MoPt2-type WPt2 ((100) single crystal, transport along [010], fully diffuse surface scattering (p = 0)) was studied in r²SCAN + a Boltzmann size-effect model (remark: not checked against measurements; its bulk resistivity comes from a calculation that missed its lab check), where its square-wire resistivity at 295 K (5 nm wide) equals 46.5 μΩ cm, its square-wire resistivity at 295 K (10 nm wide) equals 33.2 μΩ cm and its square-wire resistivity at 295 K (20 nm wide) equals 26.6 μΩ cm. Within r²SCAN+rVV10//rev-vdW-DF2, NH3(ads) → NH2(ads) + H(ads) on Mo(110) at an I precoverage of 6.2 nm⁻² (in-plane cell area 1.12 nm²) (remark: the same calculation in rev-vdW-DF2 missed its lab check on clean surfaces' barriers; any barrier to entering the layer is left out) is found to have an energy of the transition state relative to the gas-phase reactant of 0.09 eV. Within r²SCAN with HSE06 band edges + a hydrogenic model with r²SCAN's band mass, Zn-site Zr (Zr_Zn) in ordered inverse spinel Zn2SnO4 (P4_122) (at the 4a Wyckoff position, CN = 6 (O), d_avg = 2.13 Å, growth conditions most favourable for incorporation, Δμ(Zr) = -5.63 eV, Δμ(Zn) = -0.48 eV, zero = pure element) (remark: not checked against measurements) is found to have a formation energy with Fermi level at valence band top (charge +1) of -1.16 eV and a formation energy with Fermi level at valence band top (charge 0) of 2.08 eV. An ordered monolayer of the silanetriol C18H40O3Si (O-H* + R-Si(OH)3 → O-Si(OH)2R* + H2O, R = octadecyl) on hydroxylated monoclinic-phase ZrO2 (-111), bridging OH density 4.5 per nm² (Γ = 2.25 molecules nm⁻², 1/cell) was studied in optB88-vdW on rev-vdW-DF2 geometries (remark: not checked against measurements; the silanes aren't cross-linked; protons moved, so the layer isn't quite the equation's product; includes a rearrangement of the surface), where its reaction energy per molecule (from the uncoated surface and the gas, negative if favourable) equals -3.50 eV. Within ωB97M-V/SMD//B3LYP-D4, the cleavage of the Si–Ge bond by aqueous HF2⁻ in the Si(GeH3)(SiH3)(OH)-GeH3 cluster model of SiGe (explicit solvation by 3 further H2O, 1 mol dm⁻³ etchant, by an associative mechanism) (remark: this method missed its lab check; ωB97M-V's barriers for Ge and SiGe are far above those from measured etch rates) is found to have a gas-phase electronic part of the Gibbs energy barrier at 25 °C of -95.2 kJ/mol, a continuum solvation part of the Gibbs energy barrier at 25 °C of 87.2 kJ/mol, a zero-point part of the Gibbs energy barrier at 25 °C of 6.5 kJ/mol, a thermal enthalpy part of the Gibbs energy barrier at 25 °C of -2.3 kJ/mol and an entropic (-TΔS) part of the Gibbs energy barrier at 25 °C of 60.3 kJ/mol. A recoiling Ga atom in GaP (F-43m) (bonded to 4 P, 144-atom cell at 0 K, kicked along [-1 0.15 0.55], 46° from pointing at a bonded neighbour, on a line that passes 1.1 Å from the P atom 4.4 Å ahead, one trajectory after a recoil of 27.1 eV) was studied in r²SCAN molecular dynamics, where its distance of the struck atom from its site (at 5.22 fs) equals 0.45 Å, its distance of the struck atom from its site (at 7.88 fs) equals 0.67 Å, its distance of the struck atom from its site (at 11.99 fs) equals 1.01 Å, its distance of the struck atom from its site (at 17.75 fs) equals 1.45 Å, its distance of the struck atom from its site (at 26.87 fs) equals 2.12 Å and its distance of the struck atom from its site (at 39.2 fs) equals 2.88 Å. gaseous GeI2 (name: diiodogermylene) was studied in binary-encounter-Bethe (BEB) theory on G0W0 levels//ωB97X-D3(BJ) (remark: not checked against measurements), where its total electron-impact ionization cross section at 10 eV equals 0.369 Å², its total electron-impact ionization cross section at 12 eV equals 2.26 Å², its total electron-impact ionization cross section at 15 eV equals 5.47 Å², its total electron-impact ionization cross section at 20 eV equals 9.39 Å², its total electron-impact ionization cross section at 30 eV equals 13.6 Å² and its total electron-impact ionization cross section at 50 eV equals 15.5 Å². the reaction NiCl2* → NiCl* + Cl* on Al/Ni-terminated NiAl(110) precovered with 3.2 CH3CH(CH2)CH3 per nm² (0.94 nm² cell) was studied in RPBE//rev-vdW-DF2 (remark: it may split as it lands), where its activation barrier from the adsorbed reactant equals 0.30 eV. Within DFT (r2SCAN), an O atom (bonded to 1 Ga and 2 Zn; to 1 Ga and 3 Zn without the defect; 3.45 Å from the defect) at interstitial H (charge -1; as a hydroxyl; nearest metals Zn at 2.2 Å, Zn at 2.4 Å, Zn at 2.4 Å, Zn at 2.5 Å and Zn at 2.6 Å) in amorphous oxide of Ga and Zn in the atomic ratio 1:2 (remark: not checked against measurements; a learned potential made the glass; metals trap two of the electrons, and in HSE06 such forms are almost never as stable as charge +1; includes a lasting rearrangement of the glass; without the cell's charged background, about 0.2 eV higher per unit of positive charge; with the core hole its sign may differ) is found to have an initial-state O 1s binding-energy shift (relative to its element's mean in the defect-free film) of -0.59 eV and an initial-state O 1s binding-energy shift (relative to the same atom without the defect) of -0.06 eV. polar orthorhombic (Pca21) HfO2 with Sr on 3.12% of the cation sites and Mo on 3.12% of the cation sites (stress-free, one Hf30SrMoO64 SQS, most favourable unconstrained ferroelectric reversal path identified in a cell of 32 f.u.) was studied in r²SCAN+rVV10, where its volume per cation site (at the transition state) equals 33.50 Å³ and its calculated band gap (at the transition state) equals 2.64 eV. Within rev-vdW-DF2, the band of the C-H stretch of CH bonded to two C and Ru (the lower in wavenumber of 2 such; 4 modes per cell) at the reacting site after the step RuCp2 → Ru(C5H5)* + C5H5* on clean Ru(0001) (in-plane cell area of 1.0 nm²) (remark: the product may have lower forms) is found to have a mean length of the stretching bonds of 1.094 Å. Hf(NEtMe)4 adsorbed on Ge(100)-(2×1), with one OH and one H on each dimer, and every OH on the same side of the row (not dissociated, surface concentration 0.39E14 cm-2) was studied in r²SCAN+rVV10 (remark: at best metastable, as a reacted form is lower in r2SCAN+rVV10), where its shortest bond from adsorbate Hf to surface O equals 2.35 Å, its shortest hydrogen bond (O-H···N, from the surface's H to the acceptor) equals 1.75 Å, its largest change in Hf-N bond length on adsorption equals 0.085 Å and its largest change in C-N bond length on adsorption equals 0.028 Å.